## monoclinic Y$_6$PSe$_3$S$_2$ (C2/m, No. 12)
HISS results
average DOS within approximately ±0.4 eV of the Fermi level: 0.308 states/eV per atom

## zeta′-Au$_5$Sn, hafnium substitutional on gold (next to 10 Au and 2 Sn), 1 in 20
PBEsol results
average DOS within approximately ±0.4 eV of the Fermi level: 0.339 states/eV per atom

## rhombohedral ScSnO$_2$ (R$\bar{3}$m, No. 166)
GAM results
average DOS within approximately ±0.4 eV of the Fermi level: 0.126 states/eV per atom

## tetragonal CrRh$_2$Sn (P4/mmm, No. 123)
MGGAC results
average DOS within approximately ±0.4 eV of the Fermi level: 0.542 states/eV per atom
DOS spin polarization near E$_F$: 57.38 %
largest local spin magnetic moment μ$_{spin}$: 3.568 Bohr magnetons

## hexagonal Sc$_3$PtGa$_2$Al$_3$ (P$\bar{6}$2m, No. 189), zirconium substitutional on scandium, 1 in 9
HISS results
average DOS within approximately ±0.4 eV of the Fermi level: 0.204 states/eV per atom

## rhombohedral Sc$_8$AsP$_3$Se$_4$ (R$\bar{3}$m, No. 166)
PBEsol results
average DOS within approximately ±0.4 eV of the Fermi level: 0.383 states/eV per atom
highest Γ-point phonon frequency of the simulation cell: 346.9 cm⁻¹
Sc$_2$AsSe–Sc$_2$PSe mixing energy (R$\bar{3}$m endmembers as reference): 1.780 meV atom⁻¹

## tetragonal Ta$_4$Nb$_3$V (P4/mmm, No. 123)
LDA results
average DOS within approximately ±0.4 eV of the Fermi level: 1.437 states/eV per atom

## orthorhombic Lu$_6$AsS$_4$ (Cmcm, No. 63)
r2SCAN+rVV10 results
average DOS within approximately ±0.4 eV of the Fermi level: 0.469 states/eV per atom

## orthorhombic CoNi$_3$Al$_4$ (Cmmm, No. 65), zinc substitutional on aluminum, 4.17% Zn
PBEsol results
average DOS within approximately ±0.4 eV of the Fermi level: 0.520 states/eV per atom
DOS spin polarization near E$_F$: -0.99 %
largest local spin magnetic moment μ$_{spin}$: 0.354 Bohr magnetons

## orthorhombic Mo$_2$RhCo (Pmmm, No. 47)
LDA results
average DOS within approximately ±0.4 eV of the Fermi level: 0.779 states/eV per atom

## monoclinic HfSeTe (C2/m, No. 12), neutral hafnium interstitial, 36-atom cell
optB88-vdW results
average DOS within approximately ±0.4 eV of the Fermi level: 0.333 states/eV per atom

## SrAu2ZnGa (I-4m2)
OFR2 results
average DOS within approximately ±0.4 eV of the Fermi level: 0.455 states/eV per atom

## tetragonal Rh$_4$CuZnGa$_2$ (P4/mmm, No. 123), tin substitutional on gallium (site 2 of 2), 1 in 8
HSE06 results
average DOS within approximately ±0.4 eV of the Fermi level: 0.337 states/eV per atom

## tetragonal RuRhAl$_2$ (P4/mmm, No. 123)
BLYP results
average DOS within approximately ±0.4 eV of the Fermi level: 0.475 states/eV per atom

## cubic MnCo$_2$Ge (Fm$\bar{3}$m, No. 225), iron substitutional on manganese, 1 in 8
r2SCAN results
average DOS within approximately ±0.4 eV of the Fermi level: 0.346 states/eV per atom
DOS spin polarization near E$_F$: 55.58 %
cell spin magnetic moment: 41.08 Bohr magnetons
largest local spin magnetic moment μ$_{spin}$: 3.282 Bohr magnetons

## monoclinic Sr$_3$MgIn (C2/c, No. 15), cadmium substitutional on indium, 1 in 6
HSE06 results
average DOS within approximately ±0.4 eV of the Fermi level: 0.624 states/eV per atom